{"compound": "Cd3Se2Te", "space_group": "I-4m2", "system": "neutral Se interstitial, 30-atom cell, from the pure elements", "method": "r2SCAN", "defect formation enthalpy ΔHf [eV]": 1.21}
{"compound": "Pd2Au3Cu", "space_group": "C2/m, #12", "system": "Ag substitutional on Pd (Ag_Pd) (site 1 of 3), 1/12 substitution", "method": "MACE-MPA-0 (machine-learned potential)", "substitutional energy [eV]": 0.01}
{"compound": "Mg2Sc2Pt3", "space_group": "R-3m, #166", "system": "(11-20) face, slab thickness = 9.1 Å", "method": "r2SCAN", "electronic DOS in a window of about ±0.2 eV centered on the Fermi energy [states/eV per atom]": 0.527}
{"compound": "SnGe12Si3", "space_group": "P3m1, #156", "system": "neutral Sn-on-Ge antisite defect (Sn_Ge) (site 3 of 12), 64-site supercell", "method": "HSEsol", "computed energy of the lowest unoccupied state relative to the highest occupied state [eV]": 0.072}
{"compound": "Bi3AsSe2", "space_group": "C2/c, #15", "method": "r2SCAN", "cell length a [Å]": 7.043, "cell length b [Å]": 13.93, "unit cell dimension c [Å]": 7.432}
{"compound": "Mg2GeSiO6", "space_group": "P2_1/c, #14", "system": "(010) face, slab thickness = 5.0 Å", "method": "PBEsol+D3(BJ)", "remark": "doubtful: it includes the strain energy of another functional's geometry", "surface energy per unit area [J m-2]": 1.90}
{"compound": "β-RbCrCl3", "system": "(100) face, slab thickness = 6.0 Å", "method": "HISS", "remark": "not the ground state", "electron affinity χ [eV]": 1.48}
{"compound": "LaTlI", "space_group": "P-3m1, #164", "system": "nanosheet, 1-layer slab", "method": "r2SCAN+D3(BJ)", "valence band maximum below the vacuum level [eV]": 4.13}
{"compound": "Sc5IrNi4", "space_group": "P4/mmm, #123", "system": "(101) face, slab thickness = 9.2 Å", "method": "HSEsol+SOC", "computed Eg [eV]": 0.00}
{"compound": "Pd4Au2Cu5", "space_group": "C2/m, #12", "method": "r2SCAN", "cell length a [Å]": 13.50, "cell length b [Å]": 3.872, "unit cell dimension c [Å]": 6.161, "D_calc [g cm⁻³]": 12.33, "nearest-neighbor distance averaged over all atoms [Å]": 2.638, "interaxial angle β in the conventional cell [deg]": 108.0}
{"compound": "Al2NP", "space_group": "Pmc2_1, #26", "method": "PET-OMAD-S+D3(BJ) (machine-learned potential)", "lowest zone-centre optic mode frequency (negative when imaginary) [cm-1]": 119.4}
{"compound": "SrPdZnSn2", "system": "(100) film, about 9 Å thick (on the ordered crystal's own axes), with Pt for the outermost Pd", "method": "HSE06", "remark": "doubtful", "electronic DOS in a window of about ±0.2 eV centered on the Fermi energy [states/eV per atom]": 0.432}
{"compound": "ZrMo3Hf2Ta2C4N4", "space_group": "C2/m, #12", "method": "PET-MAD-S 1.6 (machine-learned potential)", "Debye temperature from elastic constants [K]": 504.8}
{"compound": "half-Heusler HfRuSb", "system": "neutral Hf-on-Sb antisite defect (Hf_Sb), 24 atoms per supercell, pure elements as reference", "method": "SOGGA", "defect formation enthalpy ΔHf [eV]": 0.50}
{"compound": "CaCr2Se4", "space_group": "P2/m, #10", "system": "Mn substitutional on Cr (Mn_Cr) (site 2 of 2), 1/8 substitution", "method": "WC", "computed energy of the lowest unoccupied state relative to the highest occupied state [eV]": 0.000}
{"compound": "Ta6Ru7", "space_group": "R-3m, #166", "system": "(10-11) face, slab thickness = 13.1 Å", "method": "HISS", "computed Eg [eV]": 0.00}
{"compound": "HfZrTi2Si8", "space_group": "Pm", "system": "Ag substituting for Ti (site 1 of 2), 1 in 4", "method": "rev-vdW-DF2", "electronic DOS in a window of about ±0.4 eV centered on the Fermi energy [states/eV per atom]": 0.275}
{"compound": "TiMnRhGe", "system": "(110)-oriented film, ca. 13 Å thick, outermost germanium exchanged for lead", "method": "HSEsol", "remark": "doubtful: this k-mesh is coarse for a metal", "workfunction [eV]": 4.37}
{"compound": "HfZrAg2", "system": "(110) film, about 7 Å thick, with Nb for the outermost Zr", "method": "HISS", "electronic DOS in a window of about ±0.2 eV centered on the Fermi energy [states/eV per atom]": 0.472}
{"compound": "CaHOAt", "space_group": "C2/m, #12", "system": "(010) face, slab thickness = 6.2 Å", "method": "TM", "remark": "doubtful: it includes the strain energy of another functional's geometry", "surface energy per unit area [J m-2]": 0.43}
{"compound": "ScTlGeBr6", "space_group": "P312, #149", "system": "(11-20) face, slab thickness = 14.0 Å", "method": "HSE06", "surface energy per unit area [J m-2]": 0.10}
{"compound": "CaHfCu4Al2", "space_group": "P-6m2, #187", "system": "W substitutional on Hf (W_Hf), 1/4 substitution", "method": "vdW-DF3-opt1", "electronic DOS in a window of about ±0.4 eV centered on the Fermi energy [states/eV per atom]": 0.413}
{"compound": "MnS2", "space_group": "R-3m, #166", "system": "nanosheet, 1-layer slab", "method": "rVV10", "energy of cleavage [J m-2]": 0.31}
{"compound": "HfVO4", "space_group": "C2/m, #12", "method": "r2SCAN+rVV10", "net spin moment [μB/atom]": 0.17}